First-principles data

According to PBEsol ΔSCF on r2SCAN+rVV10 geometries, a Si atom (in H2ISi; bonded to 2 H and I, and to O of the surface) of reacted SiH2I2 (split into H2ISi (on O) and I (on Ti)) on hydroxylated anatase TiO2(001), with 4.7 terminal OH per nm² (coverage 0.78 per nm²) (remark: its lab check passed, but had no case like this; the real surface's full reconstruction is left out; other products may be lower) has a Si 2p3/2 binding energy (referenced to the vacuum level of the adsorbate-free surface, calibrated to one measured line) of 106.62 eV.
According to PBEsol ΔSCF on r2SCAN+rVV10 geometries, a surface O atom (bonded to 3 Zr, and to Hf of the adsorbate; 0.8 Å below the adsorbate-free surface's top heavy atom) beside intact adsorbed HfCp(NMe2)3 on hydroxylated monoclinic ZrO₂ (1̄11) facet with 4.5 μ-OH groups per nm² (coverage = 0.75/nm2) (remark: its lab check passed, but had no case like this; partly dissociated, with a bond stretched by over 18%; at best metastable, as a reacted form is lower; a bond of the surface opens) has an O 1s binding energy (referenced to the vacuum level of the adsorbate-free surface, calibrated to one measured line) of 534.60 eV and an O 1s relative binding energy (substrate line set to zero) of -0.23 eV.
At the RPBE ΔSCF on r2SCAN+rVV10 geometries level, a C atom (bonded to 2 H and 2 C; one of 2 alike) of intact adsorbed tricarbonyl(1,3-cyclohexadiene)ruthenium on pristine Co(0001) (coverage = 1.19/nm2) (remark: its lab check passed, but had no case like this; the hole is probably overscreened in this small cell; a charge-transfer final state, so the main line may lie higher) shows a C 1s core-level binding energy relative to EF (calibrated against one experimental peak) of 284.83 eV.
At the transition-state theory on PBEsol level, a single In adatom at an A step (with a square microfacet) of Ru(0001) (remark: the same calculation in r2SCAN+rVV10 missed its lab check on barriers; only a scale, as the barrier is under 3 kT) shows a terrace diffusion hop rate per path at 100 °C of 7.4e+10 s⁻¹, a terrace diffusion hop rate per path at 250 °C of 1.7e+11 s⁻¹ and a terrace diffusion hop rate per path at 400 °C of 2.6e+11 s⁻¹.
According to LAK on r2SCAN geometries, an O atom (bonded to 2 Ga and 1 Zn; 3.13 Å from the defect) at an O vacancy (charge 0; the missing O was bonded to 2 Ga and 1 Zn; nearest metals Ga at 1.7 Å, Zn at 1.7 Å, Ga at 2.4 Å, Ga at 3.2 Å and Ga at 3.5 Å) in amorphous GaZnO_x (Ga/Zn = 2/1) (remark: such values missed their lab check; a learned potential made the glass) has an electric quadrupole coupling constant C_Q of the O-17 nucleus of 4.79 MHz.
According to rev-vdW-DF2, the reaction Ta(NH2)Cp(CO)2* → TaCp(CO)2* + NH2* on N-terminated ε-TaN(10-11) (remark: this method puts whole depositions too far uphill; a pose with a barely broken bond is lower) has a reaction energy at infinite separation of the adsorbed species of -0.74 eV.
At the r2SCAN with a full core hole level, an O atom (neighbours Zn at 1.83 Å (which has 4 O), Zn at 1.86 Å (4 O), Zn at 1.91 Å (4 O); 2.74 Å from the defect) at an O vacancy (charge +2; the missing O was bonded to 1 Ga and 2 Zn; nearest metals Ga at 2.4 Å, Zn at 2.7 Å, Zn at 2.7 Å, Zn at 2.7 Å and Zn at 2.8 Å) in amorphous GaZnO_x (Ga/Zn = 1/5) (remark: such values missed their lab check; a learned potential made the glass) shows an O K-edge onset energy relative to that of the same atom in the defect-free cell of -0.21 eV and a centre-of-gravity shift of the O K-edge absorption spectrum with respect to the same atom in the defect-free cell of 0.17 eV.
At the r²SCAN level, Si on La's site next to a vacancy of O in hexagonal La2O3 [P-3m1] (charge +3, at a 4-fold site of O, 6-fold site of O and a 4-fold site of O, C1 symmetry, local vibrational mode: the 2nd highest of 4) shows a KE(defect Si)/KE(mode) of 0.47, a normalized kinetic energy distribution (KED) weight in the mode for a neighboring O atom 1.67 Å away from the defect's Si of 0.25, a proportion of the vibrational mode's kinetic energy carried by an O neighbour 1.66 Å away from the Si of the defect (greater share of 2 such neighbours) of 0.19, a fraction of the mode's kinetic energy on an O atom 1.66 Å from the defect's Si (smaller fraction of 2 such atoms) of 0.07 and an angle between the c axis and the displacement of the defect Si atom of 87 deg.
At the PBEsol on r2SCAN geometries level, an extra La atom in amorphous Ni50Zr50 (relaxed from the largest voids, mean over sites) (remark: the same calculation in r2SCAN missed its lab check; a learned potential made the glass; some hops end in hardly any well; other atoms move most in some hops; single hops understate the barrier to diffusion) shows a lowest single-hop migration barrier of 1.45 eV.
According to r2SCAN with semicore states, an In atom (bonded to 5 O at 2.06 to 2.47 Å) in amorphous In-Ga-Zn oxide (In:Ga:Zn = 4:1:1) (defect-free, quenched sample 6) (remark: such values missed their lab check, which had only other elements; a learned potential made the glass) has a C_Q(¹¹⁵In) of -215 MHz.
According to HSE, a C_Se center in MgZn₇Se₈ [F4̄3m] (ordered-alloy host, Wyckoff position 16e, coordinated by 3 Zn and 1 Mg (mean bond length 2.47 Å)) (remark: a charge may not be stable) has a highest stable defect charge state of 2 e.
At the TASK on r2SCAN geometries level, GaSb:Cd (F-43m, N_Cd = 2.7×10²⁰ cm⁻³, 1.56% of Ga sites) (periodically repeated neutral impurity, at the pure host's r2SCAN+rVV10 lattice constants, SOC not included) (remark: the same calculation in HSE06 missed its lab check) shows a band-filling shift of the absorption edge for as many holes in the rigid bands of the dopant-free host of 0.322 eV, an optical effective mass m*_opt (undoped host, rigid bands, same hole concentration) of 0.293 mₑ and an unscreened free-carrier plasma energy from rigid emptying of the undoped host's valence bands to the same hole concentration of 1.14 eV.
At the HSE06-D3//r2SCAN+rVV10 level, O3 adsorbed on α-quartz SiO2(0001) with 9.7 F per nm² (coverage 0.70 per nm², intact) (remark: not checked against measurements) shows a binding energy to the surface (negative if bound) of -0.14 eV.
At the r2SCAN+rVV10//rev-vdW-DF2 level, the conversion of one adsorbed H₂O₂ to 2 adsorbed OH species on the rhodium (111) surface precovered by PF₃ at an areal density of 3.0 per nm² (1.01 nm² of surface per periodic cell) (remark: the same calculation in rev-vdW-DF2 missed its lab check on clean surfaces' barriers; the slab's lower magnetic state isn't used; the clean surface's value is doubtful) shows a change in transition-state energy from the clean surface, with both energies relative to the gas of 0.00 eV.
At the r2SCAN on HSE06 geometries level, the N_O–N_O complex in InGaZnO₄ [P2/m] (Ga and Zn ordered in rows, charge +1, spin 1/2, on the O site with 2 Ga and 2 Zn at a mean 1.99 Å and the O site with 2 Ga and 2 Zn at a mean 1.99 Å, about C2h symmetry, nucleus: O with 2 Ga at 1.87 to 1.93 Å and 2 Zn at 1.98 to 2.25 Å, 2.83 Å from the atom with the most spin, mean of 4 alike) shows a ¹⁷O quadrupole coupling constant of -4.10 MHz and a spin density integrated over the atom's Voronoi cell of 0.008 electrons.
At the r²SCAN level, a Ca_Ir center in Ir [Fm3̄m] (remark: not checked against measurements) shows a dissolution energy of Ca, referenced to bulk Ca of 0.62 eV.
At the HSE06 on r2SCAN geometries level, a Zn atom (neighbours O at 1.82, 1.95, 2.01 and 2.12 Å; nearest metal Ga at 2.83 Å; 3.87 Å from the defect) at interstitial H (charge +1; as a hydroxyl; nearest metals Zn at 2.5 Å, In at 2.5 Å, Ga at 2.7 Å, In at 2.7 Å and In at 2.9 Å) in non-crystalline In–Ga–Zn oxide with [In]:[Ga]:[Zn] = 2:1:1 (remark: such values missed their lab check; a learned potential made the glass; includes a lasting rearrangement of the glass) shows a ⁶⁷Zn quadrupole coupling C_Q (eQV_zz/h) of -32.2 MHz and a quadrupolar asymmetry of 0.57.
According to r2SCAN ΔSCF on r2SCAN+rVV10 geometries, an N atom (bonded to 2 C and Si, and to Ta of the surface; one of 2 alike) of intact adsorbed SiMe2(NMe2)2 on bare Ta(110) (coverage 0.81 per nm²) (remark: its lab check passed, but had no case like this; at best metastable, as a reacted form is lower) has a N 1s core-level binding energy relative to EF (calibrated against one experimental peak) of 399.99 eV.
According to PBEsol on HSE06 geometries, the Si_C–Fᵢ complex in 4H-SiC (4H polytype, charge 0, spin 1/2, on the hexagonal site of C, about Cs symmetry, nucleus: Si with 3 C at 1.84 to 1.91 Å, 1 F at 2.07 Å and 1 Si at 2.22 Å, 2.22 Å from the atom with the most spin) (remark: this charge is never the stable one) has a spin density integrated over the atom's Voronoi cell of 0.065 electrons.
According to r²SCAN, an O atom (bonded to 2 Ga and 1 Zn; to 2 Ga and 2 Zn without the defect; 2.90 Å from the defect) at an O vacancy (charge +2; the missing O was bonded to 2 Ga and 1 Zn; nearest metals Ga at 1.9 Å, Zn at 2.6 Å, Ga at 2.6 Å, Ga at 3.3 Å and Zn at 3.4 Å) in non-crystalline In–Ga–Zn oxide with [In]:[Ga]:[Zn] = 1:3:2 (remark: not checked against measurements; a learned potential made the glass; without the cell's charged background, about 0.2 eV higher per unit of positive charge; with the core hole its sign may differ) has an initial-state O 1s binding energy relative to the average for oxygen in the defect-free film of 0.15 eV and an O 1s binding energy shift in the initial-state approximation, relative to the same atom without the defect of -0.31 eV.
According to r2SCAN with semicore states, an O atom (bonded to 4 In at 2.10 to 2.25 Å) in amorphous In-Zn oxide (In:Zn = 5:1) (defect-free, quenched sample 7) (remark: such values missed their lab check; a learned potential made the glass) has an electric quadrupole coupling constant C_Q of the O-17 nucleus of 0.80 MHz.
At the r²SCAN level, the P_In–P_In complex in zinc-blende InP (charge -2, C1 symmetry, local vibrational mode: the 6th highest of 10 found about its light atoms, mostly of atoms other than the defect's P and P, in a phonon gap) (remark: its lab check passed, but had no case like this; further local modes may be missing) shows a harmonic wavenumber of 273 cm-1.
At the r²SCAN level, an O atom (bonded to 1 In and 3 Zn; to 2 In and 2 Zn without the defect; 3.09 Å from the defect) at an O vacancy (charge 0; the missing O was bonded to 1 Ga and 3 Zn; nearest metals Ga at 1.6 Å, Zn at 1.7 Å, Zn at 1.9 Å, Zn at 2.4 Å and Zn at 3.4 Å) in non-crystalline In–Ga–Zn oxide with [In]:[Ga]:[Zn] = 2:1:3 (remark: not checked against measurements; a learned potential made the glass; with the core hole its sign may differ) shows an initial-state O 1s binding energy relative to the average for oxygen in the defect-free film of -0.15 eV and an O 1s binding energy shift in the initial-state approximation, relative to the same atom without the defect of -0.24 eV.
At the GGA-PBEsol level, in-plane B diffusion along the coincidence interface between Rh(111) and Si-terminated 3C-SiC(111) (lattices matched 4:3 by surface cells, in-plane rotation 30°, SiC lattice strained to fit by 0.7% and 0.7%) (remark: the same calculation in r2SCAN missed its lab check; an idealized interface) shows an energy of substitutional B relative to the lowest-energy B configuration there of 1.19 eV and an energy penalty for interstitial occupancy by B relative to its most stable state there of 0.00 eV.
At the HSE06-D3(BJ)//r2SCAN+rVV10 level, the reaction Sr* + 2 F* + 2 HCOOH(g) → Sr vacancy + Sr(HCOO)2(g) + 2 HF(g) at a top Sr atom (originally bonded to 7 F) on SrF2(111) (1.29 nm² cell) (remark: r2SCAN+rVV10 missed its lab check on which materials etch) shows a ΔE_rxn per atom removed (overall reaction) of 5.81 eV.
According to r2SCAN with semicore states, an O atom (bonded to 4 In at 2.13 to 2.23 Å) in a-In₂O₃ (undefected host, quenched structure no. 7) (remark: such values missed their lab check; a learned potential made the glass) has an electric quadrupole coupling constant C_Q of the O-17 nucleus of 1.20 MHz.
According to HSE, the S_N–v_N complex in wurtzite AlN (charge -1, spin 1/2, about C1 symmetry, nucleus: Al with 3 N at 1.93 to 1.95 Å, 2.91 Å from the atom with the most spin) (remark: the isotropic part lacks core polarization) has a principal ²⁷Al hyperfine coupling of smallest magnitude of 173 MHz, a ²⁷Al principal hyperfine constant Aii (middle in magnitude) of 177 MHz and a largest-magnitude principal component of A(²⁷Al) of 219 MHz.
According to ωB97M-V//ωB97X-D3(BJ), the Cr(CO)₃⁺ + C₆H₆ dissociation channel of isolated Cr(C₆H₆)(CO)₃⁺ (remark: not checked against measurements; far from the other functionals; the double hybrid and the other functionals disagree) has an energy of dissociation at 0 K of 1.68 eV.
At the B3LYP-D4/C-PCM with no outer waters level, [La(C₂H₄NO₂)(OH)(H₂O)₇]+ in aqueous media (tricapped trigonal prismatic, singlet, ligand bound by 1 carboxyl O; ligand, in any protonation state: glycinate) shows a r(O–H) for the most positive H of 0.970 Å, a zero-point vibrational energy (ZPVE) of 649.6 kJ mol⁻¹ and a coordination number of lanthanum of 9.
According to DD-PBE0, missing oxygen atom in amorphous In-Sn oxide with an In-to-Sn atomic ratio of 1:1 (electron chemical potential at the CBM, ½O₂ as the reservoir) (remark: a learned potential made the glass; not checked against measurements; some of its traps are shallow in r2SCAN, and may ionise in a larger cell) has a σ of the defect formation energy E^f over all sampled sites for q = 0 of 0.55 eV.
According to HSE06 on r2SCAN geometries, an O atom (bonded to 3 In and 1 Ga; 2.84 Å from the defect) at an O vacancy holding two H (charge +2; as one H on metal and a hydroxyl; the missing O was bonded to 4 In; nearest metals In at 2.1 Å, In at 2.5 Å, In at 2.6 Å, In at 3.1 Å and In at 3.7 Å) in non-crystalline In–Ga–Zn oxide with [In]:[Ga]:[Zn] = 3:1:1 (remark: such values missed their lab check; a learned potential made the glass; the sign means little, as η is near 1) has an electric quadrupole coupling constant C_Q of the O-17 nucleus of -3.56 MHz.
At the PW6B95-D3(BJ)//ωB97X-D3(BJ) level, the gas-phase proton-transfer reaction Al(CH₃O)(CH₃)₂ + CH₃OH → Al(CH₃O)₂(CH₃) + CH₄ shows a reaction enthalpy ΔHr (298 K) of -139.8 kJ mol⁻¹.